Simulation summary

We ran PET-OMat-S (machine-learned potential) on Au$_3$Cu$_3$Ga (No. 176) and found that its minimum optical phonon frequency ω$_{min}$ at the Γ point (imaginary modes negative) is 49.06 cm^-1.